Computed values

1. gas-phase reaction Hf(MeCp)2(CH3)2 + cyclo[CH2SiH2CH2SiH2] → Hf(CH2SiH2CH2SiH2CH3)(MeCp)2(CH3), second reactant: a molecular model of a carbosilane ring of two Si; surface modeled: a low-k organosilicate: PBE0-D3(BJ)//ωB97X-D3(BJ) (remark: not checked against measurements) reaction enthalpy at 298 K -109.6 kJ/mol
2. gas-phase reaction CH3C(CH2)NCH2 → CH3CCH2 + CH2N: ωB97M(2)//PBE0-D3(BJ) (remark: not checked against measurements) reaction enthalpy at 298 K 362.5 kJ/mol
3. gas-phase reaction In(hfac) + H2O → In(OH) + Hhfac, hfac: hexafluoroacetylacetonato: ωB97M-V//PBE0-D3(BJ) (remark: not checked against measurements) reaction enthalpy at 298 K 95.3 kJ/mol, Gibbs energy of reaction at 298 K and 1 bar 89 kJ/mol, Gibbs energy of reaction at 500 K and 1 bar 83 kJ/mol, Gibbs energy of reaction at 700 K and 1 bar 77 kJ/mol
4. gas-phase reaction AlH3 + HF → AlH2F + H2: PBE0-D3(BJ) reaction enthalpy at 298 K -166.0 kJ/mol, reaction entropy at 298 K and 1 bar -10 J/(mol K)
5. protonolysis reaction NbBr5(g) + HCl(g) → NbBr4Cl(g) + HBr(g): PW6B95-D3(BJ)//ωB97X-D3(BJ) (remark: the same calculation in ωB97M-V missed its lab check on transition metals' reaction enthalpies) reaction enthalpy at 298 K 1.9 kJ/mol
6. gas-phase reaction Ta(NtBu)(NEt2)3 + HF → Ta(NtBu)F(NEt2)2 + HNEt2: ωB97M-V//PBE0-D3(BJ) (remark: not checked against measurements) reaction enthalpy at 298 K -93.0 kJ/mol, Gibbs energy of reaction at 298 K and 1 bar -109 kJ/mol, Gibbs energy of reaction at 500 K and 1 bar -121 kJ/mol, Gibbs energy of reaction at 700 K and 1 bar -133 kJ/mol
7. gas-phase reaction Sb(NMe2)3 + H2O → Sb(NMe2)2(OH) + HNMe2: ωB97M(2)//PBE0-D3(BJ) (remark: not checked against measurements) reaction enthalpy at 298 K -26.2 kJ/mol
8. gas-phase ligand exchange SiH3N(CH3)2 + Al(C2H5)3 → SiH3CH2CH3 + Al(N(CH3)2)(C2H5)2: r2SCAN-D4//ωB97X-D3(BJ) (remark: not checked against measurements) reaction enthalpy at 298 K -55.6 kJ/mol
9. gas-phase reaction SnCl3(StBu) → SnCl3(SH) + Me2C=CH2: CCSD(T)//PBE0-D3(BJ) (remark: not checked against measurements) reaction enthalpy at 298 K 85.1 kJ/mol
10. gas-phase reaction MoO2Br2 + Si(OOH)(OSiH3)3 → MoO2(OOSi(OSiH3)3)Br + HBr, second reactant: a molecular model of a hydroperoxide; surface modeled: silica: PW6B95-D3(BJ)//ωB97X-D3(BJ) (remark: not checked against measurements; the new group bends back onto the metal, which a surface may not allow) reaction enthalpy at 298 K -9.6 kJ/mol
11. the gas-phase reaction Ni(MeCp)2 + HF → Ni(MeCp)F + MeCpH: PBE0-D3(BJ) (remark: not checked against measurements) reaction enthalpy at 298 K 57.3 kJ/mol, reaction entropy at 298 K and 1 bar 43 J/(mol K)
12. gas-phase oxidative addition of SiH4 to RhCl(PF3) to form RhH(SiH3)Cl(PF3): PBE0-D3(BJ)//ωB97X-D3(BJ) (remark: the same calculation in ωB97M-V missed its lab check on transition metals' reaction enthalpies) reaction enthalpy at 298 K -179.3 kJ/mol
13. gas-phase reaction Ru(CH2CHCH2)2(cod) → RuH(CH2CHCH2)(cod) + CH2CCH2, cod: 1,5-cyclooctadiene: ωB97M-V//PBE0-D3(BJ) (remark: not checked against measurements) reaction enthalpy at 298 K 226.5 kJ/mol
14. gas-phase reaction SnH3Br → SnH2 + HBr: r2SCAN-D4//PBE0-D3(BJ) (remark: not checked against measurements) reaction enthalpy at 298 K 185.4 kJ/mol
15. Si(CH3)3 + OH abstraction channel of the gas-phase O + SiH(CH3)3 reaction: CCSD(T)//ωB97X-D3(BJ) reaction enthalpy at 298 K -29.5 kJ/mol
16. the gas-phase reaction AlCpI2 → AlI2 + Cp: CCSD(T)//PBE0-D3(BJ) (remark: not checked against measurements) reaction enthalpy at 298 K 322.4 kJ/mol
17. gas-phase oxidative addition of H2O to Rh(CH2CHCH2)(CO) to form RhH(CH2CHCH2)(OH)(CO): CCSD(T)//ωB97X-D3(BJ) (remark: the same calculation in ωB97M-V missed its lab check on transition metals' reaction enthalpies) reaction enthalpy at 298 K 10.7 kJ/mol
18. the gas-phase reaction Ba(NEtMe)2 → Ba(NHMe)(NEtMe) + C2H4: ωB97M(2)//PBE0-D3(BJ) (remark: not checked against measurements) reaction enthalpy at 298 K 86.8 kJ/mol
19. metathesis reaction IrF6 + Si2H6 → IrHF5 + SiH3SiH2F in the gas phase: CCSD(T)//ωB97X-D3(BJ) (remark: not checked against measurements; strong spin-orbit coupling is left out) reaction enthalpy at 298 K -138.0 kJ/mol
20. gas-phase reaction H2O + cyclo[NHSiH2NHSiH2] → NH2SiH2NHSiH2OH, second reactant: a molecular model of a silazane ring of two Si; surface modeled: silicon nitride: PW6B95-D3(BJ)//ωB97X-D3(BJ) (remark: not checked against measurements; a structure keeps a stray imaginary mode) reaction enthalpy at 298 K -125.3 kJ/mol
21. protonolysis reaction SiH(CH3)3(g) + CH3OH(g) → Si(CH3)3(OCH3)(g) + H2(g): ωB97M-V//ωB97X-D3(BJ) reaction enthalpy at 298 K -98.6 kJ/mol, Gibbs energy of reaction at 100 °C and 1 bar -85.4 kJ/mol, Gibbs energy of reaction at 200 °C and 1 bar -81.9 kJ/mol, Gibbs energy of reaction at 300 °C and 1 bar -78.6 kJ/mol, Gibbs energy of reaction at 400 °C and 1 bar -75.4 kJ/mol
22. gas-phase reaction Ta(OEt)5 + SiH4 → TaH(OEt)4 + SiH3(OEt): ωB97M-V//PBE0-D3(BJ) (remark: not checked against measurements) reaction enthalpy at 298 K 47.8 kJ/mol, Gibbs energy of reaction at 298 K and 1 bar 36 kJ/mol, Gibbs energy of reaction at 500 K and 1 bar 27 kJ/mol, Gibbs energy of reaction at 700 K and 1 bar 19 kJ/mol
23. gas-phase abstraction Co(tmeda)Cl2 + CH3 → Co(tmeda)Cl + CH3Cl, tmeda: tetramethylethylenediamine: ωB97M-V//ωB97X-D3(BJ) (remark: this method missed its lab check on transition metals' reaction enthalpies) reaction enthalpy at 298 K 54.8 kJ/mol, Gibbs energy of reaction at 100 °C and 1 bar 48.4 kJ/mol, Gibbs energy of reaction at 200 °C and 1 bar 47.4 kJ/mol, Gibbs energy of reaction at 300 °C and 1 bar 46.7 kJ/mol, Gibbs energy of reaction at 400 °C and 1 bar 46.2 kJ/mol
24. the gas-phase reaction In(NEt2)3 + H2O → In(NEt2)2(OH) + HNEt2: r2SCAN-D4//PBE0-D3(BJ) (remark: not checked against measurements) reaction enthalpy at 298 K -30.4 kJ/mol